DFT results

Within RPBE ΔSCF on r2SCAN+rVV10 geometries, an I atom (in I2Si; bonded to Si) of reacted SiI4 (split into I2Si (on Co and Si) and 2 × I (on Co and Si)) on clean CoSi2(111) with the surface stacking sequence Si/Co/Si (adsorbed at a surface density of 0.91 × 10¹⁴ per cm²) (remark: not checked against measurements; other products may be lower) is found to have a ΔBE(I 3d5/2) vs. I bonded to Si in SiI4(g) (adsorbate-free surface work function Φ added) of -1.59 eV.

A substitutional titanium impurity at the hafnium site next to a substitutional gallium impurity at the hafnium site (Ti_{Hf}–Ga_{Hf}) in HZO [Pc, No. 7] (polar orthorhombic phase, Hf and Zr in alternate (001) planes, charge 0, spin 1/2, about C1 symmetry, nucleus: Zr with 7 O at 2.03 to 2.29 Å, 3.53 Å from the atom with the most spin) was studied in DD-PBE0 on HSE06 geometries (remark: a lower, rearranged state exists), where its atomic spin population (Voronoi partitioning) equals -0.003 electrons.

Within r2SCAN+rVV10, CF2 adsorbed on a fluorinated hexagonal La2O3(0001) surface carrying 15.0 F atoms per nm² (molecular adsorption, coverage 0.83 nm⁻²) (remark: one of several forms of this termination; the surface is metastable, as it has a lower form) is found to have an energy cost of deforming the surface to its adsorbed geometry of 0.05 eV, an E_def(adsorbate) of 0.01 eV, an interaction energy between the deformed adsorbate and the deformed surface of -0.66 eV, a nonlocal correlation contribution to the adsorption energy (dispersion) of -0.16 eV, a ΔZPE of adsorption of 0.06 eV and a highest harmonic vibrational frequency of the adsorbate of 1272 cm⁻¹.

The band of the scissor of NH2 bonded to two Hf (one mode per cell) at the reacting site after the step N-H* + MoO2Cl2 → N-MoO2Cl* + HCl on m-HfO2(001), aminated, with bridging NH2 and bridging OH densities of 3.8 and 3.8 per nm² respectively (lateral cell size 1.1 nm²) was studied in PBEsol (remark: not checked against measurements; the product may have lower forms; rough, from few k-points), where its IR intensity per cell summed over both in-plane directions equals 21 km/mol.

The reaction Si-O + H2 → Si-H + H-O of one molecule with one Si-O bond in reduced-density amorphous SiO2 (a single typical 1.61 Å bond between the attacked Si (bound to 4 O) and the leaving O (bound to 2 Si, bond angle 146°)) was studied in r2SCAN+rVV10 (remark: the glass is a bond-switching model; the attacked bond doesn't fully break), where its zero-point correction to ETS, with the free gas and the empty glass as reference equals 0.14 eV and its change in zero-point energy on reaction (from the free molecule and the empty glass) equals 0.24 eV.

Within r2SCAN+rVV10//rev-vdW-DF2, the reaction Ni(CH2CHCH2)2* → Ni(CH2CHCH2)* + CH2CHCH2* on Ni-terminated δ-Ni2Si(100) (axes b < a < c) precovered with 5.7 Cl per nm² (1.05 nm² cell) (remark: the same calculation in rev-vdW-DF2 missed its lab check on clean surfaces' barriers; the saddle has no imaginary mode on a rigid slab; close to its periodic image, so may depend on the cell's size) is found to have an activation energy from the adsorbed reactant of 0.50 eV and an ETS − E(gas-phase reactant) of -1.52 eV.

Palladium interstitial at the 90° Shockley partial in silicon [Fd-3m, No. 227] (Burgers vector 1/6⟨112⟩, line along ⟨110⟩, glide plane (111), core structure: glide set, with the double-period reconstruction, one defect per 15.4 Å of line) was studied in dielectric-dependent r2SCAN hybrid on r2SCAN geometries (remark: the same calculation in r2SCAN missed its lab check), where its Eb to the dislocation (q = 0, Eb > 0 attractive) equals 0.83 eV.

Within rev-vdW-DF2, SiH4* + I* → SiH3* + HI* on NbSi2(10-12) (Si termination, precovered with 5.2 I per nm²) (simulation cell of 1.53 nm² in the surface plane) (remark: this method missed its lab check on clean surfaces' barriers; the barrier may be too high, as the path starts above the reactants' lowest state; the layer rearranges into a higher form than its reference, and a lower one may exist) is found to have a transition-state destabilisation relative to the clean surface, both energies referenced to the gas (positive = less stable) of 1.38 eV.